DFT results

r2SCAN predicts that a Ba4GeO(3 1 0) slab in Cmcm has a workfunction of 2.3 eV.